compound & symmetry & case & functional & remark & result \\
\hline
otherwise clean Ge(001)-2×1 & - & reaction H* + H* → H2(g) (recombinative desorption) at neighbouring atoms of two dimers in one row (Ge-H and Ge-H), 2.56 nm² cell & transition-state theory on RPBE//r2SCAN+rVV10 & r2SCAN+rVV10 missed its lab check on barriers & log10 of the rate constant of crossing the barrier in s⁻¹ (300 °C) 2.6; log10 of the rate constant of crossing the barrier in s⁻¹ (400 °C) 4.2; log10 of the rate constant of crossing the barrier in s⁻¹ (500 °C) 5.4 \\
the reaction Al(CH3CH(CH2)CH3)2(EtCp)* → Al(CH3CH(CH2)CH3)(EtCp)* + CH3CH(CH2)CH3* on Al/Ni-terminated NiAl(110) & - & - & rev-vdW-DF2 & this method puts whole depositions too far uphill & reaction energy (each species adsorbed separately) -0.31 eV \\
CCHCHCC adsorbed on the Ru(0001) surface & - & - & r2SCAN+rVV10//rev-vdW-DF2 & the same calculation in rev-vdW-DF2 missed its lab check & formation energy (against CH4(g) and H2(g)) 5.63 eV \\
F⁺ fragment ion production via e⁻ + PHF → PH + F⁺ + 2e⁻ in the gas phase & - & - & ωB97M-V//ωB97X-D3(BJ) & not checked against measurements & thermochemical threshold energy at 0 K 22.20 eV \\
aqueous Si(OH)$_3$-CH$_2$CH$_2$SiH$_3$ + OH⁻ reaction (Si-C bond broken, SiC or SiCO cluster model) & - & 3 added explicit waters, c(etchant) = 1 mol/L, along the associative path & LC-ωPBE-D3(BJ)/SMD//B3LYP-D4 & this method missed its lab check & Gibbs energy of the reactant complex relative to the separated reactants (25 °C) -10.5 kJ/mol; Gibbs energy of the first transition state relative to the separated reactants (Si-O forms, 25 °C) 62.6 kJ/mol; Gibbs energy of the intermediate relative to the separated reactants (adduct, 25 °C) 35.6 kJ/mol; Gibbs energy of the second transition state relative to the separated reactants (Si-C breaks and H transfer, 25 °C) 149.5 kJ/mol; Gibbs energy of the product complex relative to the separated reactants (25 °C) -97.1 kJ/mol \\
Si$_3$H$_8$(ads) → SiH$_3$SiHSiH$_3$(ads) + H(ads) on Si-terminated RhSi(011) (MnP type, axes b < a < c) & - & - & rev-vdW-DF2 & this method missed its lab check; it probably has a faster way to split & activation barrier from the adsorbed reactant 0.85 eV; energy of the transition state relative to the gas-phase reactant -0.27 eV \\
the reaction H2* → 2 H* on Rh(111) precovered with 2.5 (Cp) per nm² & - & 1.57 nm² cell & RPBE//rev-vdW-DF2 & not checked against measurements; an adsorbed state may be short-lived & reaction energy (each species adsorbed separately) -0.65 eV \\
amorphous InGaZnO$_4$ bearing 6.9 OH groups per square nanometer & - & Si atom (in C6H15O3Si; bonded to 3 O, and to O of the surface) of the adsorbed product of the step O-H* + Si(OEt)4 → O-Si(OEt)3* + EtOH, coverage 0.86 × 10¹⁴ cm⁻² & HSE06 ΔSCF on r2SCAN+rVV10 geometries & its lab check passed, but had no case like this; one small patch, and a learned potential made the glass; the surface is metastable, as it has a lower form; the product may have lower forms & core-level Si 2p3/2 binding energy (from the vacuum level of the adsorbate-free surface, calibrated to one measured line) 106.90 eV \\
CN-covered Al/Rh-terminated RhAl(110) & - & cell cross-section 1.01 nm^2 & RPBE//rev-vdW-DF2 & not checked against measurements; at best metastable in rev-vdW-DF2; lies above a mixture of thinner and denser layers in rev-vdW-DF2; may be far too high, as forms that rebuild the surface were set aside & mean formation energy per adsorbate (12.9 per nm², against CH4(g), NH3(g) and H2(g)) 4.08 eV \\
O-terminated TiN(111) with 1 ML O on the sites of the next N layer and H on 1/3 of the O atoms & - & reaction O-H* + MoCp2H2 → O-MoH(C5H5)2* + H2 (MoCp2H2 = bis(cyclopentadienyl)dihydridomolybdenum), simulation cell cross-section 0.93 nm² & RPBE//r2SCAN+rVV10 & not checked against measurements & reaction energy (from the separated reactants to the separated products) 2.07 eV \\
Sc in place of Al paired with O in place of N at the 180° domain wall on (10-10) in wurtzite AlN & - & the zigzag inversion boundary IDB*, charge +1, defect at (0.333, 0.667, 0) and (-0.333, 0.333, 0) of the non-polar parent's cell, one defect per 93 Å² of wall & r2SCAN on r2SCAN+rVV10 geometries & not checked against measurements; uncorrected for its images' field, which can attract the wall & binding energy to the wall (positive if they attract) 0.199 eV; size of its energy difference between the two domains 0.000 eV \\
gas-phase reaction RuCp2 + SiH(OSiH3)3 → RuHCp + Si(OSiH3)3(cyclo[CHCHCHCHCH]) & - & second reactant: a molecular model of a hydride; surface modeled: silica & transition-state theory with Eckart tunneling on ωB97M-V//ωB97X-D3(BJ) & not checked against measurements; in ωB97M-V at 300 °C it's limited by the products' separation, so only an upper bound & log10 of the reaction probability per collision (100 °C, high-pressure limit) -43.6; log10 of the reaction probability per collision (200 °C, high-pressure limit) -33.9; log10 of the reaction probability per collision (300 °C, high-pressure limit) -27.6; log10 of the reaction probability per collision (400 °C, high-pressure limit) -23.2 \\
Pca2_1 ZrO$_2$:(Gd,Ti) with 12.5% Gd and 6.25% Ti on the cation sublattice and 3.12% charge-compensating V_O on the O sublattice & - & no applied stress, one quasirandom Zr$_{26}$Gd$_4$Ti$_2$O$_{62}$ supercell, single-domain homogeneous reversal by way of the T phase (P4_2/nmc) & r2SCAN+rVV10 & not checked against measurements; the polar phase is strongly distorted; the tetragonal structure is distorted; the reversed state isn't stable & barrier to reach the tetragonal phase 26.0 meV per formula unit \\
4H-carborundum & #186 & O–C defect pair ($\mathrm{O_{i}}$–$\mathrm{C_{i}}$), 4H polytype, charge +1, spin 1/2, about Cs symmetry, nucleus: C with 4 Si at 1.79 to 1.91 Å, 2.85 Å from the atom with the most spin, mean of 2 alike & r2SCAN on HSE06 geometries & in a test radical the isotropic part was over 25% off the all-electron value & isotropic ¹³C hyperfine coupling a 26.2 MHz; axial ¹³C hyperfine coupling b (A∥ = a + 2b) 3.36 MHz \\
the gas-phase reaction ZnCl(hfac) → ZnCl + hfac & - & hfac: hexafluoroacetylacetonato & PBE0-D3(BJ) & - & Zn-O distance to the leaving ligand in the reactant 1.933 Å; total Wiberg-Mayer bond order to the leaving ligand 0.41; Bader charge on the leaving ligand in the reactant -0.68 e; electronic dissociation energy to unrelaxed fragments 448 kJ/mol \\
T-phase (P42/nmc) HfO$_2$ (110) film with 6 layers of metal ions and vacuum on both sides & - & indices for (a, b, c) = (3.6, 3.6, 5.2) Å, 2 H$_2$O(ads) per 26 Å² on each side & r2SCAN on r2SCAN+rVV10 geometries & the same calculation in r2SCAN+rVV10 missed its lab check; it may have no barrier to the lower form; only metastable & surface energy (mean of both faces, relative to the crystal and free H2O at 0 K) -0.28 J/m2 \\